{"formula": "YCuP(11-20) slab", "sg": "No. 187", "case": "7.8 Å film", "xc": "HISS", "remark": "doubtful: it includes the strain energy of another functional's geometry", "γ_surf [J/m^2]": 1.6}
{"formula": "Ag2AlBO4(100) slab", "sg": "No. 82", "case": "7.2 Å film", "xc": "LDA", "remark": "doubtful: it includes the strain energy of another functional's geometry", "γ_surf [J/m^2]": 1.7}
{"formula": "Zr2Sn(10-10) slab", "sg": "No. 194", "case": "8.7 Å film", "xc": "r²SCAN", "γ_surf [J/m^2]": 1.7}
{"formula": "NbSiSb", "sg": "P4/nmm", "case": "(100) surface, 9.1 Å film", "xc": "LDA", "remark": "doubtful: it includes the strain energy of another functional's geometry", "γ_surf [J/m^2]": 1.9}
{"formula": "ScZr4N5(110) slab", "sg": "No. 87", "case": "10.1 Å film", "xc": "LDA", "remark": "doubtful: it includes the strain energy of another functional's geometry", "γ_surf [J/m^2]": 2.7}
{"formula": "MnCuGa(10-10) slab", "sg": "No. 194", "case": "10.6 Å film", "xc": "LDA", "remark": "doubtful: it includes the strain energy of another functional's geometry", "γ_surf [J/m^2]": 2.3}
{"formula": "Ti2Si(10-10) slab", "sg": "No. 194", "case": "3.8 Å film", "xc": "HSE", "remark": "doubtful: it includes the strain energy of another functional's geometry", "γ_surf [J/m^2]": 2.5}
{"formula": "Zr2Ni2GaSb", "sg": "I-42d", "case": "(110) surface, 4.2 Å film", "xc": "HSE", "remark": "doubtful: it includes the strain energy of another functional's geometry", "γ_surf [J/m^2]": 1.9}
{"formula": "BaInGa2Ge(100) slab", "sg": "No. 5", "case": "4.8 Å film", "xc": "r²SCAN", "remark": "doubtful: it includes the strain energy of another functional's geometry", "γ_surf [J/m^2]": 0.5}
{"formula": "Sc2In3N5(11-20) slab", "sg": "No. 160", "case": "7.0 Å film", "xc": "optPBE-vdW", "remark": "doubtful: it includes the strain energy of another functional's geometry", "γ_surf [J/m^2]": 1.6}
{"formula": "Pb3S2Se(100) slab", "sg": "No. 11", "case": "14.6 Å film", "xc": "r²SCAN", "γ_surf [J/m^2]": 0.4}
{"formula": "V2IrC(11-20) slab", "sg": "No. 160", "case": "7.1 Å film", "xc": "HSEsol", "remark": "doubtful: it includes the strain energy of another functional's geometry", "γ_surf [J/m^2]": 3.7}
{"formula": "Ca2Pd2Cu", "sg": "Fdd2", "case": "(100) surface, 4.8 Å film", "xc": "GGA-PBEsol", "γ_surf [J/m^2]": 1.2}
{"formula": "V4MoPt5(101) slab", "sg": "No. 123", "case": "10.6 Å film", "xc": "CHGNet 0.3.0 (machine-learned potential)", "γ_surf [J/m^2]": 1.3}
{"formula": "CuZnOS", "sg": "P3m1", "case": "(11-20) surface, 5.0 Å film", "xc": "r²SCAN", "remark": "doubtful: it includes the strain energy of another functional's geometry", "γ_surf [J/m^2]": 0.7}
{"formula": "BaCaZnP2(100) slab", "sg": "No. 36", "case": "4.2 Å film", "xc": "GGA-PBEsol", "γ_surf [J/m^2]": 0.8}